| Compound | Symmetry | Case | Functional | Remark | Result | experiment |
|---|---|---|---|---|---|---|
| CuNiVO4 | P4122 | - | r2SCAN+U | - | maximum local magnetic moment 1.64 μ_B; μ_0M 0.33 T; magnitude of the spin polarization at the Fermi level 100 %; energy advantage of parallel spin alignment over the best alternative arrangement 7 meV per magnetic atom | - |
| orthorhombic LiGaO2 | #55 | - | r2SCAN+rVV10 | - | magnetic moment 0.00 μ_B/atom | - |
| triclinic ScNiPd4Pt8 | #2 | - | r2SCAN | - | shear modulus 70 GPa; Young's modulus (Y) 190 GPa | - |
| full-Heusler HfMnRh2 | - | - | r2SCAN | - | ρ 11.69 g cm⁻³; E_hull (compound itself excluded from the hull) -38 meV atom⁻¹; E_coh 5.96 eV atom⁻¹; density of states at the Fermi level 0.26 per eV per atom | - |
| Mo2Co3Si | P63/mmc | - | r2SCAN | the magnetic order is undecided | magnetic moment 0.11 μ_B/atom | - |
| triclinic EuIn14SiTe8Se16 | #1 | - | r2SCAN+rVV10 | - | average volume per atom 33.4 Å³/atom | - |
| hexagonal GeAs | #176 | - | r2SCAN | - | ρ 3.20 g cm⁻³; E_hull (compound itself excluded from the hull) 20 meV atom⁻¹; E_coh 3.42 eV atom⁻¹ | GeAs (tetragonal high-pressure phase (distorted NaCl), quenched, I4mm): density = 6.1 g/cm³ (X-ray density) |
| monoclinic Li2TiS3 | #12 | - | a fit to the RPA's screening (on r2SCAN's bands) | - | screening parameter 1.27 Å⁻¹ | - |
| rhombohedral MoO3 | #146 | - | r2SCAN+U | - | formation energy -1.87 eV atom⁻¹ | MoO3 (orthorhombic MoO3 type, Pnma): formation enthalpy = -180.3 kcal/mol, or -1.955 eV/atom (298 K) |
| monoclinic Sr3Bi3Ge3(OH)2Se9F | #12 | - | r2SCAN+rVV10 | - | magnetic moment 0.00 μ_B/atom | - |
| Ru11BrClO47 | P1 | - | HSE06 | - | computed band-gap energy 2.68 eV | - |
| KScS2 | R-3m | - | r2SCAN | - | ρ 2.67 g cm⁻³; E_hull (compound itself excluded from the hull) -87 meV atom⁻¹; E_coh 4.73 eV atom⁻¹ | - |
| Al2Se3 | Cc | (010) surface | r2SCAN | - | VBM depth below vacuum 5.92 eV | - |
| orthorhombic W3Mo3Re2Si16 | #47 | - | r2SCAN | - | shear modulus 183 GPa; Young's modulus (Y) 433 GPa | - |
| monoclinic Mg2HfSn2Se8 | #4 | - | r2SCAN+rVV10 | - | magnetic moment 0.00 μ_B/atom | - |
| monoclinic CaCu5V2O12 | #11 | - | r2SCAN | the magnetic order is undecided | maximum local magnetic moment 0.80 μ_B; μ_0M 0.00 T; magnitude of the spin polarization at the Fermi level 0.00 %; energy advantage of parallel spin alignment over the best alternative arrangement -24 meV per magnetic atom | - |
| tetragonal Y6ZnS5 | #129 | without spin polarization | r2SCAN | - | ρ 4.83 g cm⁻³; E_coh 5.37 eV atom⁻¹; density of states at the Fermi level 0.40 per eV per atom | - |
| HfPdAuIn | F-43m | - | r2SCAN | - | bulk modulus B_0 153 GPa | - |
| tetragonal SnO | #130 | - | r2SCAN+rVV10 | - | computed min. direct gap 1.77 eV | SnO (P4/nmm): smallest direct gap = 2.5 eV |
| Ba5Mg18Ge13 | P-62m | - | r2SCAN | - | magnetic moment 0.00 μ_B/atom | - |
| Sc2MgC | R-3m | dilute O solute | r2SCAN | - | enthalpy of solution of O substituting for C -6.56 eV; solution energy of O on the C site at saturation 0.22 eV; volume change per O atom substituting for C -8.5 Å³ | - |
| BeGa2Se4 | I-4 | (101) surface | r2SCAN+rVV10 | may be polar | surface energy 0.64 J/m^2 | - |
| orthorhombic Ga(OH)F2 | #62 | - | HSE06 | - | computed min. direct gap 6.28 eV; computed band gap with SOC 6.27 eV | - |
| V5B12 | R-3m | (11-26) surface | r2SCAN | - | surface energy 2.91 J/m^2 | - |
| monoclinic Ba35GdGe15AsO4 | #6 | - | r2SCAN | - | formation energy -0.94 eV atom⁻¹ | - |
| orthorhombic YCuO3 | #57 | - | r2SCAN+U | - | magnetic moment 0.00 μ_B/atom | - |
| hexagonal Zr9N10 | #194 | - | PBEsol | - | computed band-gap energy 0.00 eV | - |
| Pd3Pb3Bi4 | Cmcm | - | r2SCAN+rVV10 | - | ρ 11.31 g cm⁻³; E_hull (compound itself excluded from the hull) 26 meV atom⁻¹; E_coh 3.46 eV atom⁻¹; density of states at the Fermi level 0.36 per eV per atom | - |
| monoclinic Li29Zn2O(CN2)15(NH2) | #8 | - | r2SCAN | - | average volume per atom 11.8 Å³/atom | - |
| cubic Zr5Zn4 | #229 | - | a learned potential, on a structure that the potential relaxed and DFT didn't | - | MLIP-relaxed volume (no DFT relaxation) 18.87 Å³/atom; energy of formation ΔE_f from a machine-learned interatomic potential at the geometry optimized with that potential rather than DFT -0.213 eV atom⁻¹; MLIP energy above competing phases (MLIP-relaxed structure, no DFT relaxation) 52 meV atom⁻¹ | - |
| trigonal Ba3Ni17Ga10 | #164 | - | r2SCAN | - | shear modulus 38 GPa; Young's modulus (Y) 101 GPa | - |
| trigonal Pb2Hf5N4 | #164 | - | r2SCAN+rVV10 | - | magnetic moment 0.00 μ_B/atom | - |